Calculated properties

| Formula | Space group | Method | Average volume per atom [Å^3/atom] |
|---|---|---|---|
| rhombohedral Ca$_{2}$NBr (calcium nitride bromide) | R$\bar{3}$m, rhombohedral | r²SCAN+rVV10 | 20 |
| trigonal KAsP$_{2}$O$_{8}$ | P$\bar{3}$, trigonal | DFT-r2SCAN | 13 |
| orthorhombic LiNb$_{2}$Se$_{4}$ | Pmma, orthorhombic | r²SCAN+D4 | 20 |
| trigonal SrNF | P$\bar{3}$m1, trigonal | rev-vdW-DF2 | 17 |